DFT results

According to r²SCAN, iridium ([001] axis strained uniaxially by +3.6%) has a resistivity times mean free path, ρλ (in the basal plane) of 3.913 10⁻¹⁶ Ω m², a resistivity times mean free path, ρλ (along c) of 3.544 10⁻¹⁶ Ω m², an energy relative to the unstrained cell of 27.58 meV/atom and a uniaxial stress, positive in tension of 17.01 GPa.